[HISS+SOC] orthorhombic BaCaSi(100) surface (space group Pnma, orthorhombic), 4.2 Å film: calculated smallest direct gap = 0.799 eV